Relaxed structures from a DFT study of Cu substituting for Rh at the coincidence interface of RhAl(110) with O-terminated α-quartz SiO2(0001)

They can include metastable forms and reference structures, such as a clean host or a free molecule. Learned potentials proposed many of the starting structures, and made any amorphous part.

A periodic cell (Al61CuO72Rh60Si30), relaxed in r2SCAN with the first 38 atoms held:
224
Lattice="0 8.4245 0 -14.8926 0 0 0.5693 0.2004 23.4122" pbc="T T T"
Al -10.177 3.389 0.026
Al -4.3 7.672 0.021
Rh -2.67 1.131 0.125
Al -13.15 7.569 0.123
Rh -14.691 1.071 0.217
Rh -8.863 1.084 0.192
Rh -11.723 1.167 0.22
Rh -5.828 1.233 0.186
Rh -11.788 5.259 0.218
Rh -14.634 5.407 0.199
Rh -8.808 5.444 0.193
Rh -5.75 5.397 0.224
Rh -2.781 5.425 0.198
Si -7.641 7.001 20.704
Si -2.621 7.114 20.727
Si -10.2 2.523 20.787
Si -0.187 2.791 20.788
Si -5.125 2.963 20.756
Si -12.622 6.789 20.821
O -1.437 8.027 21.31
O -3.936 3.695 21.536
O -11.61 2.44 21.59
O -14.025 6.661 21.62
O -8.972 6.839 21.62
O -6.437 7.47 21.654
O -1.427 2.673 21.831
O -6.325 2.757 21.832
O -9.073 2.814 21.922
O -14.063 3.468 21.922
O -3.625 6.866 21.979
O -11.574 7.216 22.04
Al -0.347 7.653 22.608
Al -12.498 3.417 22.828
Al -9.851 7.687 22.899
Al -3.614 3.521 23.243
Al -6.742 3.625 23.315
Al -0.682 3.595 23.274
Al -6.664 7.776 23.361
Al -1.287 1.239 2.143
Al -7.28 1.26 2.139
Al -4.257 1.268 2.083
Rh -2.771 3.339 2.111
Rh -14.69 3.364 2.129
Al -7.256 5.483 2.132
Al -1.296 5.47 2.116
Al -10.227 1.249 2.178
Al -13.202 1.26 2.172
Rh -11.706 3.346 2.19
Rh -8.72 3.376 2.168
Rh -5.761 3.371 2.16
Al -13.198 5.449 2.196
Al -10.231 5.477 2.171
Al -4.265 5.467 2.154
Rh -14.703 7.541 2.191
Rh -11.682 7.565 2.188
Rh -8.732 7.58 2.192
Rh -5.76 7.597 2.164
Rh -2.79 7.595 2.163
Rh -2.783 1.274 4.248
Al -13.201 3.36 4.221
Al -10.227 3.37 4.233
Al -7.235 3.375 4.234
Al -4.272 3.363 4.196
Al -1.281 3.362 4.179
Rh -2.779 5.461 4.241
Al -13.199 7.573 4.212
Al -7.26 7.587 4.227
Al -4.257 7.587 4.205
Al -1.301 7.571 4.222
Rh -14.69 1.253 4.255
Rh -11.705 1.261 4.293
Rh -8.734 1.281 4.296
Rh -5.76 1.269 4.26
Rh -14.697 5.468 4.272
Rh -11.706 5.478 4.29
Rh -8.729 5.477 4.296
Rh -5.763 5.489 4.27
Al -10.205 7.58 4.26
Al -1.289 1.253 6.35
Rh -14.692 3.365 6.31
Rh -11.704 3.377 6.35
Rh -5.766 3.382 6.349
Rh -2.781 3.366 6.295
Rh -14.684 7.579 6.321
Rh -11.717 7.586 6.346
Rh -5.762 7.59 6.329
Rh -2.787 7.578 6.308
Al -13.198 1.26 6.377
Al -10.213 1.269 6.413
Al -7.243 1.27 6.399
Al -4.278 1.265 6.36
Rh -8.735 3.388 6.378
Al -13.205 5.475 6.381
Al -10.217 5.483 6.409
Al -7.251 5.489 6.409
Al -4.266 5.476 6.36
Al -1.298 5.474 6.364
Rh -8.727 7.59 6.383
Rh -14.673 1.244 8.426
Rh -2.777 1.227 8.384
Rh -11.705 1.276 8.445
Al -1.293 3.344 8.375
Al -13.22 3.372 8.426
Al -7.259 3.377 8.449
Al -4.252 3.366 8.408
Rh -2.794 5.477 8.387
Rh 0.201 5.482 8.419
Al -4.321 7.578 8.439
Al -1.241 7.588 8.425
Rh -8.723 1.205 8.526
Rh -5.758 1.257 8.463
Al -10.225 3.37 8.482
Rh -11.714 5.467 8.461
Rh -5.767 5.501 8.467
Al -13.221 7.576 8.475
Al -10.271 7.599 8.451
Al -7.192 7.608 8.488
Rh -8.745 5.569 8.559
Rh 0.115 3.402 10.337
Rh -2.752 7.474 10.346
Rh -11.778 3.269 10.406
Rh -8.719 3.332 10.39
Rh -5.692 3.327 10.385
Rh -2.799 3.427 10.363
Rh -11.75 7.556 10.396
Cu -8.693 7.591 10.447
Rh 0.168 7.435 10.498
Al -7.199 5.49 10.644
Rh -5.755 7.593 10.553
Al -13.313 1.232 10.717
Al -4.076 1.215 10.692
Al -10.266 1.319 10.687
Rh -1.359 1.252 10.685
Al -10.25 5.396 10.688
Al -13.228 5.435 10.757
Al -1.334 5.391 10.831
Al -7.126 1.344 10.904
Al -4.247 5.525 10.882
O -9.736 0.224 12.014
O -12.612 4.502 12.175
O -7.155 4.709 12.242
O -13.428 1.503 12.44
O -10.35 5.711 12.418
O -4.103 1.414 12.539
O -7.55 1.442 12.623
Al -4.016 3.249 12.646
Al -1.779 7.465 12.561
O -4.612 5.083 12.678
O -1.453 5.644 12.703
O -5.483 7.602 12.8
O -0.206 7.984 13.031
Si -8.739 0.571 13.281
Si -11.44 4.867 13.264
Si -6.08 4.824 13.422
Si -4.518 0.176 13.525
Si -13.979 0.573 13.614
O -2.574 3.367 13.568
O -10.693 3.573 13.892
O -8.15 7.639 13.932
O -5.47 3.332 13.984
Si -1.652 4.598 13.95
O -3.007 7.817 13.983
O -12.747 8.149 14.249
O -9.588 1.3 14.454
O -0.248 4.022 14.495
O -12.167 5.607 14.501
O -6.759 5.523 14.701
O 0.22 1.411 14.809
O -4.934 0.938 14.898
Si -10.285 2.598 15.105
O -2.346 5.505 15.107
Si -7.713 6.768 15.202
Si -12.637 6.922 15.289
Si -5.358 2.419 15.382
Si -0.188 2.774 15.535
Si -2.792 6.994 15.47
O -11.616 2.239 15.956
O -6.8 2.398 16.039
O -9.069 6.336 15.983
O -14.081 6.723 15.999
O -1.636 2.578 16.216
O -9.247 3.265 16.163
O -4.221 6.981 16.153
O -4.237 3.072 16.336
O -6.796 7.561 16.273
O -1.635 7.681 16.347
O -11.551 7.22 16.438
O -14.007 3.139 16.669
Si -7.916 3.008 17.036
Si -10.094 6.974 17.071
Si -0.258 7.212 17.1
Si -5.456 7.35 17.142
Si -12.518 2.809 17.168
Si -2.859 2.931 17.193
O -7.409 4.407 17.644
O -9.597 8.419 17.585
O -11.928 4.18 17.773
O -5.159 0.322 17.889
O 0.279 8.481 17.942
O -2.559 4.307 17.984
O -0.539 5.978 18.096
O -5.567 6.139 18.192
O -12.584 1.704 18.343
O -2.992 1.737 18.263
O -8.111 1.986 18.264
O -10.196 6.012 18.372
Si -8.858 0.683 18.84
Si -6.468 4.965 18.836
Si -13.608 0.681 19.044
Si -4.048 0.754 18.987
Si -11.11 4.841 18.993
Si -1.427 4.938 18.955
O -5.547 3.782 19.417
O -0.464 3.774 19.543
O -3.3 7.838 19.455
O -7.825 8.07 19.496
O -10.197 3.738 19.716
O -12.712 7.947 19.714
O -9.903 1.145 19.994
O -7.36 5.555 20.034
O -12.144 5.431 20.105
O 0.443 1.436 20.201
O -4.712 1.478 20.249
O -2.1 5.679 20.203

A periodic cell (Al61CuO72Rh60Si30), relaxed in r2SCAN with the first 38 atoms held:
224
Lattice="0 8.4245 0 -14.8926 0 0 0.5693 0.2004 23.4122" pbc="T T T"
Al -10.177 3.389 0.026
Al -4.3 7.672 0.021
Rh -2.67 1.131 0.125
Al -13.15 7.569 0.123
Rh -14.691 1.071 0.217
Rh -8.863 1.084 0.192
Rh -11.723 1.167 0.22
Rh -5.828 1.233 0.186
Rh -11.788 5.259 0.218
Rh -14.634 5.407 0.199
Rh -8.808 5.444 0.193
Rh -5.75 5.397 0.224
Rh -2.781 5.425 0.198
Si -7.641 7.001 20.704
Si -2.621 7.114 20.727
Si -10.2 2.523 20.787
Si -0.187 2.791 20.788
Si -5.125 2.963 20.756
Si -12.622 6.789 20.821
O -1.437 8.027 21.31
O -3.936 3.695 21.536
O -11.61 2.44 21.59
O -14.025 6.661 21.62
O -8.972 6.839 21.62
O -6.437 7.47 21.654
O -1.427 2.673 21.831
O -6.325 2.757 21.832
O -9.073 2.814 21.922
O -14.063 3.468 21.922
O -3.625 6.866 21.979
O -11.574 7.216 22.04
Al -0.347 7.653 22.608
Al -12.498 3.417 22.828
Al -9.851 7.687 22.899
Al -3.614 3.521 23.243
Al -6.742 3.625 23.315
Al -0.682 3.595 23.274
Al -6.664 7.776 23.361
Al -1.285 1.242 2.145
Al -7.279 1.263 2.138
Al -4.255 1.271 2.082
Rh -2.768 3.342 2.112
Rh -14.689 3.367 2.133
Al -7.255 5.487 2.131
Al -1.294 5.474 2.118
Al -13.202 1.263 2.174
Al -10.228 1.252 2.179
Rh -11.707 3.348 2.191
Rh -8.721 3.378 2.163
Rh -5.758 3.373 2.156
Al -13.198 5.453 2.197
Al -10.233 5.481 2.171
Al -4.262 5.471 2.153
Rh -14.701 7.544 2.195
Rh -11.685 7.57 2.194
Rh -8.733 7.584 2.19
Rh -5.757 7.599 2.162
Rh -2.787 7.598 2.165
Rh -2.781 1.278 4.248
Al -13.199 3.365 4.227
Al -10.229 3.375 4.234
Al -7.231 3.379 4.224
Al -4.268 3.368 4.196
Al -1.28 3.367 4.183
Rh -2.776 5.466 4.242
Al -13.198 7.579 4.221
Al -7.257 7.592 4.222
Al -4.257 7.591 4.206
Al -1.297 7.575 4.225
Rh -14.687 1.259 4.261
Rh -11.708 1.267 4.305
Rh -8.735 1.289 4.288
Rh -5.756 1.272 4.254
Rh -14.692 5.474 4.279
Rh -11.707 5.481 4.299
Rh -8.729 5.482 4.284
Rh -5.758 5.493 4.264
Al -10.205 7.586 4.26
Al -1.293 1.26 6.347
Rh -14.689 3.374 6.315
Rh -8.726 3.393 6.344
Rh -5.759 3.386 6.339
Rh -2.781 3.372 6.298
Rh -14.677 7.586 6.331
Rh -5.764 7.594 6.33
Rh -2.785 7.583 6.309
Al -13.191 1.27 6.397
Al -10.221 1.28 6.418
Al -7.236 1.275 6.386
Al -4.277 1.269 6.362
Rh -11.709 3.379 6.372
Al -13.195 5.482 6.399
Al -10.218 5.488 6.4
Al -7.239 5.494 6.391
Al -4.265 5.48 6.364
Al -1.295 5.48 6.367
Rh -11.711 7.598 6.375
Rh -8.729 7.602 6.364
Rh -2.771 1.234 8.388
Rh -14.678 1.255 8.423
Al -10.183 3.395 8.447
Al -4.27 3.37 8.421
Al -1.293 3.351 8.374
Rh -14.684 5.489 8.429
Rh -2.787 5.477 8.39
Al -4.32 7.581 8.433
Al -1.246 7.592 8.428
Rh -8.731 1.281 8.459
Rh -5.754 1.266 8.452
Al -13.238 3.389 8.45
Al -7.255 3.383 8.453
Rh -11.704 5.417 8.519
Rh -8.721 5.509 8.453
Rh -5.755 5.497 8.47
Al -13.217 7.579 8.474
Al -10.235 7.6 8.456
Al -7.205 7.611 8.505
Rh -11.721 1.35 8.556
Rh -2.749 7.476 10.349
Rh -8.773 3.347 10.407
Rh -5.737 3.309 10.406
Rh -2.805 3.424 10.362
Rh 0.101 3.41 10.35
Rh -11.749 7.543 10.38
Rh -8.734 7.556 10.397
Cu -11.656 3.322 10.452
Rh 0.166 7.426 10.502
Rh -5.696 7.605 10.548
Al -13.366 1.176 10.658
Al -4.094 1.222 10.694
Rh -1.364 1.25 10.69
Al -10.187 1.251 10.668
Al -13.207 5.452 10.73
Al -7.242 5.56 10.662
Al -1.347 5.396 10.846
Al -10.135 5.555 10.769
Al -7.169 1.283 10.917
Al -4.252 5.516 10.868
O -12.56 4.391 12.051
O -9.859 0.32 12.153
O -7.084 4.643 12.192
O -13.296 1.493 12.376
O -4.083 1.424 12.546
O -10.35 5.624 12.509
O -7.575 1.452 12.638
Al -3.979 3.256 12.647
Al -1.772 7.485 12.559
O -4.581 5.087 12.676
O -1.428 5.672 12.722
O -5.46 7.608 12.802
O -0.182 8.052 12.938
Si -8.755 0.591 13.329
Si -11.49 4.773 13.253
Si -6.051 4.811 13.406
Si -4.504 0.187 13.529
Si -13.919 0.593 13.549
O -2.541 3.38 13.574
O -10.788 3.475 13.919
O -8.152 7.635 13.922
O -5.437 3.334 13.985
Si -1.633 4.619 13.963
O -2.985 7.833 13.99
O -12.742 8.118 14.21
O -12.299 5.537 14.426
O -0.23 4.048 14.515
O -9.52 1.294 14.574
O 0.272 1.449 14.726
O -6.758 5.519 14.663
O -4.931 0.94 14.903
O -2.335 5.517 15.119
Si -10.289 2.576 15.159
Si -7.701 6.764 15.184
Si -12.657 6.878 15.24
Si -5.349 2.424 15.384
Si -0.171 2.768 15.514
Si -2.782 7.006 15.477
O -11.596 2.188 16.03
O -6.798 2.426 16.029
O -9.04 6.321 15.984
O -14.089 6.732 15.984
O -1.619 2.54 16.19
O -9.259 3.317 16.176
O -4.211 6.985 16.156
O -4.22 3.065 16.336
O -6.781 7.555 16.253
O -11.533 7.14 16.36
O -1.628 7.696 16.354
O -14.004 3.104 16.67
Si -7.922 3.018 17.031
Si -10.092 6.95 17.048
Si -0.25 7.22 17.1
Si -5.451 7.353 17.139
Si -12.522 2.798 17.2
Si -2.833 2.914 17.178
O -9.634 8.401 17.582
O -7.409 4.405 17.657
O -11.947 4.186 17.776
O -5.157 0.326 17.885
O 0.295 8.491 17.933
O -2.52 4.294 17.959
O -0.523 5.989 18.101
O -8.127 1.967 18.233
O -5.567 6.144 18.19
O -2.977 1.73 18.258
O -12.591 1.727 18.401
O -10.201 6.001 18.358
Si -8.875 0.67 18.826
Si -6.463 4.968 18.84
Si -1.414 4.94 18.949
Si -4.043 0.756 18.983
Si -11.114 4.839 18.991
Si -13.616 0.681 19.06
O -5.54 3.785 19.418
O -0.45 3.778 19.544
O -3.301 7.838 19.456
O -7.838 8.06 19.486
O -10.199 3.735 19.712
O -12.715 7.943 19.714
O -9.903 1.146 19.99
O -7.352 5.554 20.041
O -12.14 5.431 20.109
O 0.421 1.421 20.214
O -4.708 1.481 20.243
O -2.104 5.68 20.189

A periodic cell (Al61CuO72Rh60Si30), relaxed in r2SCAN with the first 38 atoms held:
224
Lattice="0 8.4245 0 -14.8926 0 0 0.5693 0.2004 23.4122" pbc="T T T"
Al -10.177 3.389 0.026
Al -4.3 7.672 0.021
Rh -2.67 1.131 0.125
Al -13.15 7.569 0.123
Rh -14.691 1.071 0.217
Rh -8.863 1.084 0.192
Rh -11.723 1.167 0.22
Rh -5.828 1.233 0.186
Rh -11.788 5.259 0.218
Rh -14.634 5.407 0.199
Rh -8.808 5.444 0.193
Rh -5.75 5.397 0.224
Rh -2.781 5.425 0.198
Si -7.641 7.001 20.704
Si -2.621 7.114 20.727
Si -10.2 2.523 20.787
Si -0.187 2.791 20.788
Si -5.125 2.963 20.756
Si -12.622 6.789 20.821
O -1.437 8.027 21.31
O -3.936 3.695 21.536
O -11.61 2.44 21.59
O -14.025 6.661 21.62
O -8.972 6.839 21.62
O -6.437 7.47 21.654
O -1.427 2.673 21.831
O -6.325 2.757 21.832
O -9.073 2.814 21.922
O -14.063 3.468 21.922
O -3.625 6.866 21.979
O -11.574 7.216 22.04
Al -0.347 7.653 22.608
Al -12.498 3.417 22.828
Al -9.851 7.687 22.899
Al -3.614 3.521 23.243
Al -6.742 3.625 23.315
Al -0.682 3.595 23.274
Al -6.664 7.776 23.361
Al -1.286 1.24 2.144
Al -7.277 1.261 2.136
Al -4.254 1.269 2.083
Rh -2.768 3.34 2.112
Rh -14.69 3.365 2.131
Al -7.253 5.484 2.129
Al -1.295 5.471 2.117
Al -13.203 1.261 2.171
Al -10.227 1.25 2.175
Rh -11.706 3.347 2.188
Rh -8.718 3.38 2.162
Rh -5.757 3.371 2.158
Al -13.2 5.45 2.193
Al -10.231 5.478 2.168
Al -4.26 5.468 2.151
Rh -14.703 7.542 2.192
Rh -11.682 7.567 2.187
Rh -8.731 7.578 2.188
Rh -5.756 7.598 2.162
Rh -2.788 7.596 2.165
Rh -2.779 1.275 4.25
Al -13.201 3.361 4.22
Al -10.224 3.371 4.225
Al -7.232 3.375 4.226
Al -4.264 3.364 4.195
Al -1.28 3.364 4.184
Rh -2.776 5.463 4.243
Al -13.198 7.576 4.213
Al -7.254 7.589 4.219
Al -4.255 7.589 4.208
Al -1.297 7.572 4.225
Rh -14.688 1.255 4.257
Rh -11.703 1.263 4.293
Rh -8.731 1.285 4.283
Rh -5.757 1.269 4.26
Rh -14.694 5.47 4.274
Rh -11.708 5.48 4.282
Rh -8.725 5.477 4.292
Rh -5.753 5.49 4.261
Al -10.202 7.583 4.253
Rh -14.685 3.37 6.315
Rh -11.699 3.383 6.344
Rh -5.761 3.384 6.341
Rh -2.781 3.369 6.301
Rh -14.678 7.58 6.324
Rh -11.705 7.587 6.347
Rh -5.769 7.587 6.336
Rh -2.784 7.578 6.311
Al -13.196 1.262 6.376
Al -10.213 1.273 6.397
Al -7.236 1.27 6.386
Al -4.273 1.265 6.36
Al -1.286 1.256 6.353
Rh -8.731 3.405 6.372
Al -13.198 5.479 6.388
Al -10.226 5.483 6.375
Al -7.229 5.488 6.375
Al -4.26 5.477 6.366
Al -1.292 5.475 6.369
Rh -8.721 7.576 6.378
Rh -14.666 1.248 8.426
Rh -2.773 1.23 8.384
Rh -11.709 1.283 8.445
Al -1.286 3.342 8.382
Al -13.21 3.383 8.433
Al -7.231 3.355 8.433
Al -4.263 3.373 8.426
Rh -14.684 5.486 8.424
Rh -11.668 5.471 8.441
Rh -2.784 5.477 8.39
Al -10.255 7.616 8.434
Al -4.312 7.57 8.434
Al -1.235 7.593 8.431
Rh -8.722 1.27 8.473
Rh -5.744 1.261 8.457
Al -10.237 3.36 8.47
Cu -8.73 5.504 8.502
Rh -5.79 5.495 8.454
Al -13.213 7.573 8.477
Al -7.198 7.62 8.507
Rh 0.129 3.408 10.341
Rh -8.764 7.471 10.35
Rh -11.752 3.305 10.403
Rh -5.743 3.325 10.401
Rh -8.721 3.42 10.357
Rh -2.803 3.431 10.365
Rh -11.732 7.528 10.386
Rh -2.744 7.476 10.351
Rh 0.182 7.443 10.5
Rh -5.699 7.585 10.541
Al -13.291 1.241 10.709
Al -4.083 1.225 10.692
Al -10.25 1.316 10.682
Rh -1.353 1.255 10.675
Al -7.211 5.57 10.703
Al -13.211 5.448 10.788
Al -1.324 5.395 10.833
Al -10.228 5.473 10.839
Al -7.184 1.268 10.868
Al -4.241 5.514 10.894
O -9.875 0.325 12.117
O -12.638 4.491 12.206
O -7.089 4.641 12.22
O -13.36 1.475 12.438
O -4.091 1.419 12.541
O -7.595 1.436 12.583
O -10.373 5.671 12.576
Al -1.774 7.459 12.563
Al -3.99 3.251 12.653
O -4.584 5.088 12.701
O -1.43 5.643 12.709
O -5.469 7.607 12.796
O -0.201 8.008 12.995
Si -8.769 0.582 13.296
Si -11.494 4.806 13.339
Si -6.054 4.809 13.431
Si -4.506 0.179 13.524
Si -13.946 0.554 13.602
O -2.553 3.367 13.581
O -10.772 3.481 13.93
O -8.155 7.635 13.904
O -5.446 3.326 13.997
Si -1.629 4.597 13.958
O -2.995 7.817 13.986
O -12.749 8.083 14.235
O -9.516 1.292 14.55
O -0.228 4.012 14.5
O -12.233 5.521 14.586
O -6.771 5.521 14.679
O 0.259 1.401 14.797
O -4.928 0.932 14.901
O -2.313 5.512 15.114
Si -10.28 2.568 15.158
Si -7.719 6.773 15.18
Si -12.655 6.887 15.313
Si -5.345 2.413 15.394
Si -0.165 2.757 15.531
Si -2.788 6.992 15.475
O -11.586 2.18 16.034
O -6.79 2.409 16.045
O -9.07 6.347 15.974
O -14.104 6.736 16.021
O -4.227 6.959 16.138
O -1.614 2.555 16.213
O -9.248 3.297 16.183
O -4.217 3.059 16.342
O -6.793 7.558 16.253
O -11.557 7.21 16.443
O -1.654 7.693 16.371
O -13.99 3.122 16.67
Si -7.912 3.017 17.041
Si -10.094 6.975 17.068
Si -0.273 7.231 17.122
Si -5.456 7.35 17.128
Si -12.511 2.802 17.199
Si -2.835 2.919 17.192
O -7.401 4.412 17.649
O -9.601 8.418 17.588
O -11.927 4.187 17.777
O -5.143 0.323 17.868
O 0.273 8.506 17.949
O -2.535 4.302 17.972
O -0.54 6.002 18.126
O -5.57 6.152 18.193
O -2.975 1.735 18.272
O -8.108 1.986 18.262
O -12.594 1.731 18.402
O -10.187 6.011 18.371
Si -8.857 0.683 18.839
Si -6.462 4.972 18.839
Si -4.043 0.754 18.981
Si -11.103 4.845 18.994
Si -1.424 4.94 18.961
Si -13.617 0.685 19.063
O -5.539 3.791 19.42
O -0.456 3.775 19.543
O -3.301 7.836 19.456
O -7.824 8.07 19.495
O -10.193 3.738 19.716
O -12.718 7.943 19.713
O -9.9 1.145 19.995
O -7.356 5.555 20.038
O -12.136 5.433 20.108
O 0.428 1.422 20.225
O -4.718 1.479 20.237
O -2.109 5.672 20.208

A slab (Al61CuO72Rh60Si30, net moment 1.9 μB), relaxed in r2SCAN with the first 38 atoms held:
224
Lattice="0 8.4245 0 -14.8926 0 0 0 0 36.87" pbc="T T F"
Si -5.125 2.963 15.341
Si -7.641 7.001 15.289
Si -2.621 7.114 15.312
Si -10.2 2.523 15.372
Si -0.187 2.791 15.373
Si -12.622 6.789 15.406
O -1.437 8.027 15.895
O -3.936 3.695 16.121
O -11.61 2.44 16.175
O -14.025 6.661 16.205
O -8.972 6.839 16.205
O -6.437 7.47 16.239
O -1.427 2.673 16.416
O -6.325 2.757 16.416
O -9.073 2.814 16.507
O -14.063 3.468 16.507
O -3.625 6.866 16.564
O -11.574 7.216 16.624
Al -0.347 7.653 17.193
Al -12.498 3.417 17.413
Al -9.851 7.687 17.483
Al -3.614 3.521 17.828
Al -6.742 3.625 17.899
Al -0.682 3.595 17.859
Al -6.664 7.776 17.946
Al -9.608 3.59 18.023
Al -3.731 7.873 18.018
Rh -2.101 1.332 18.122
Al -12.581 7.77 18.12
Rh -14.122 1.272 18.214
Rh -8.294 1.284 18.189
Rh -11.154 1.368 18.217
Rh -5.258 1.433 18.183
Rh -11.219 5.459 18.215
Rh -14.065 5.607 18.196
Rh -8.239 5.644 18.19
Rh -5.18 5.597 18.221
Rh -2.212 5.625 18.195
O -2.749 1.036 6.5
O -8.441 1.498 6.644
O -6.13 5.416 6.631
O -11.155 5.582 6.607
O -4.102 1.054 6.683
O -13.624 1.512 6.816
O -1.946 4.701 6.778
O -10.156 6.41 7.568
O -5.23 6.359 7.583
O -12.614 2.353 7.75
O -7.538 2.223 7.768
Si -8.527 0.996 8.18
Si -3.43 1.278 8.245
Si -11.076 5.219 8.181
Si -6.107 5.152 8.226
Si -2.045 4.263 8.332
Si -13.467 1.123 8.383
O -2.78 2.786 8.406
O -10.401 3.881 8.716
O -7.964 8.015 8.658
O -12.765 8.184 8.82
O -2.747 8.321 8.808
O -5.371 3.909 8.882
O -9.788 1.351 9.119
O -0.624 3.972 9.094
O -2.64 5.584 9.111
O -4.755 1.387 9.221
O -7.346 5.526 9.183
O -12.266 5.623 9.19
O -14.658 1.444 9.416
Si -10.301 2.715 9.815
Si -7.879 6.906 9.822
Si -2.874 7.04 9.808
Si -12.751 6.986 9.907
Si -5.294 2.707 9.956
Si -0.333 2.788 10.14
O -11.739 2.402 10.497
O -9.327 6.581 10.476
O -14.214 6.782 10.521
O -4.344 6.964 10.496
O -6.758 2.419 10.593
O -1.681 2.394 10.93
O -9.271 3.175 10.969
O -1.809 7.322 11.015
O -6.887 7.452 10.974
O -4.261 3.162 11.121
O -11.75 7.338 11.13
O -14.118 3.273 11.211
Si -5.421 7.315 11.644
Si -12.656 2.884 11.743
Si -7.829 2.985 11.664
Si -10.259 7.103 11.69
Si -0.361 7.159 11.691
Si -2.863 2.932 11.886
O -9.689 0.086 12.223
O -7.355 4.411 12.238
O -5.077 0.289 12.391
O -12.023 4.199 12.416
O -14.749 0.049 12.515
O -2.446 4.348 12.542
O -12.723 1.697 12.84
O -0.383 5.97 12.783
O -5.463 6.132 12.751
O -7.978 1.951 12.9
O -10.267 6.045 12.927
O -3.006 1.811 13.031
Si -8.834 0.704 13.44
Si -6.4 4.995 13.406
Si -13.698 0.651 13.589
Si -4.081 0.746 13.584
Si -11.13 4.848 13.582
Si -1.36 4.96 13.559
O -5.506 3.806 14.017
O -0.426 3.775 14.144
O -3.324 7.84 14.069
O -7.843 8.046 14.074
O -10.203 3.737 14.289
O -12.768 7.931 14.273
O -9.878 1.15 14.602
O -7.311 5.573 14.606
O -12.121 5.423 14.74
O -14.468 1.421 14.797
O -4.812 1.446 14.835
O -2.077 5.683 14.8
Al -0.718 1.443 20.143
Al -6.706 1.46 20.13
Al -3.683 1.471 20.081
Rh -2.199 3.542 20.12
Rh -14.128 3.568 20.137
Al -6.683 5.681 20.122
Al -3.689 5.668 20.149
Al -0.728 5.674 20.115
Al -9.661 1.45 20.168
Al -12.639 1.463 20.167
Rh -11.144 3.546 20.185
Rh -8.149 3.575 20.155
Rh -5.183 3.569 20.157
Al -12.634 5.651 20.19
Al -9.666 5.677 20.159
Rh -14.136 7.744 20.192
Rh -11.121 7.768 20.184
Rh -8.163 7.779 20.181
Rh -5.185 7.797 20.16
Rh -2.22 7.8 20.173
Al -12.639 3.562 22.228
Al -9.662 3.569 22.222
Al -6.66 3.573 22.223
Al -3.693 3.567 22.211
Al -0.712 3.567 22.202
Al -12.636 7.777 22.221
Al -9.639 7.78 22.241
Al -6.685 7.787 22.217
Al -3.686 7.792 22.216
Al -0.728 7.778 22.233
Rh -14.124 1.458 22.26
Rh -11.146 1.461 22.284
Rh -8.165 1.481 22.266
Rh -5.181 1.466 22.252
Rh -2.209 1.481 22.266
Rh -14.13 5.673 22.275
Rh -11.141 5.677 22.276
Rh -8.159 5.672 22.267
Rh -5.185 5.691 22.257
Rh -2.206 5.668 22.253
Al -6.671 1.474 24.347
Rh -14.121 3.577 24.344
Rh -8.168 3.577 24.341
Rh -5.185 3.58 24.337
Al -3.697 5.679 24.349
Rh -14.123 7.786 24.343
Rh -11.139 7.788 24.346
Rh -8.162 7.794 24.345
Rh -5.191 7.792 24.344
Rh -2.211 7.786 24.347
Al -12.64 1.469 24.371
Al -9.654 1.472 24.361
Al -3.693 1.477 24.361
Al -0.718 1.47 24.356
Rh -11.144 3.578 24.352
Rh -2.203 3.584 24.35
Al -12.633 5.68 24.357
Al -9.65 5.681 24.359
Al -6.678 5.683 24.351
Al -0.718 5.681 24.36
Rh -14.113 1.451 26.419
Rh -11.134 1.473 26.422
Rh -8.166 1.471 26.414
Rh -5.198 1.502 26.422
Rh -2.208 1.473 26.422
Rh -14.115 5.704 26.414
Rh -11.139 5.682 26.418
Rh -8.166 5.686 26.413
Rh -5.195 5.656 26.416
Rh -2.206 5.681 26.424
Al -3.731 7.793 26.449
Al -12.633 3.577 26.484
Al -9.649 3.578 26.482
Al -6.708 3.579 26.463
Al -3.698 3.576 26.484
Al -0.689 3.554 26.484
Al -12.602 7.792 26.463
Al -9.655 7.789 26.481
Al -6.681 7.79 26.476
Al -0.713 7.807 26.493
Al -3.669 1.407 28.548
Rh -14.103 3.622 28.468
Rh -11.13 3.569 28.474
Rh -8.159 3.576 28.479
Rh -5.211 3.572 28.543
Rh -2.225 3.612 28.529
Rh -14.088 7.749 28.512
Rh -11.138 7.791 28.479
Rh -8.168 7.79 28.471
Rh -5.209 7.792 28.458
Rh -2.228 7.751 28.495
Al -12.663 1.479 28.617
Al -9.649 1.47 28.635
Al -12.61 5.668 28.641
Al -9.652 5.681 28.632
Al -3.72 5.738 28.561
Al -0.701 5.653 28.587
Al -6.696 1.459 28.653
Cu -0.693 1.51 28.666
Al -6.696 5.694 28.651
Al -0.724 8.07 30.287
Al -3.702 3.566 30.363
